Computed values

Co4Ni5 (space group I4/mmm), (001) surface, 5.2 Å film
functional: r2SCAN+rVV10
density of electronic states g(E) within roughly 0.2 eV on either side of the Fermi level: 0.856 states/eV per atom
electron spin polarization in an energy window around EF: -70.67 %
max. atomic spin moment ms: 2.118 μB

molybdenum nickel arsenide MoNiAs (space group #189)
functional: DFT-r2SCAN
density of electronic states g(E) within roughly 0.2 eV on either side of the Fermi level: 0.778 states/eV per atom

Ta3Pt4 (space group I4/mmm)
functional: DFT-r2SCAN
density of electronic states g(E) within roughly 0.2 eV on either side of the Fermi level: 0.433 states/eV per atom

FeCo3Pd2 intermetallic (space group #164)
functional: DFT-PBEsol
density of electronic states g(E) within roughly 0.2 eV on either side of the Fermi level: 1.103 states/eV per atom
electron spin polarization in an energy window around EF: -70.10 %
Voigt–Reuss–Hill shear modulus: 67.54 GPa
polycrystalline Young's modulus (Hill): 183.1 GPa
c11: 325.2 GPa
c12: 130.7 GPa